Simulation summary

compound  symmetry  method  formation energy per atom [eV per atom]
Li2GeTe2  P-3m1  r²SCAN+rVV10  -0.66
Li5Pd2  P4/mbm  r²SCAN+rVV10  -0.26